Computed values

## F replacing O in a stack of amorphous HfO2 and amorphous SiO2 between TiN(001) electrodes, O excess 1.7 nm⁻², 7.5 Å from the electrode's outer plane at interface 1 (with the amorphous HfO2), in the amorphous HfO2, at a site bonded to 3 Hf, 8.6×10¹³ per cm²
LAK results
remark: one site in one model
defect charge state q at the Fermi level of the electrode: 1 e
electron transfer to the electrode from the defect (QTAIM/Bader), number of electrons: 0.44
net atomic charge of F from Bader analysis: -0.82 e

## interstitial F in a stack of monoclinic HfO2(010) between TiN(001) electrodes with 7.5 extra O per nm², inside the monoclinic HfO2 film, 10.8 Å off the outer plane of electrode atoms at interface no. 2, 9.4×10¹³ defects per square centimeter
r2SCAN results
remark: one site in one model
defect charge state q at the Fermi level of the electrode: -1 e
electron transfer to the electrode from the defect (QTAIM/Bader), number of electrons: -0.35
net atomic charge of F from Bader analysis: -0.81 e
length of the shortest bond formed by the F atom, with Hf: 2.160 Å